Simulation summary

Crystal & Space group & Method & Volume [Å³/atom] \\
\hline
orthorhombic CoPtNi & Imm2, no. 44 & CHGNet 0.3.0 (machine-learned potential) & 12.6 \\
monoclinic VCrSi$_{2}$ & P2$_{1}$, no. 4 & RPBE & 12.9 \\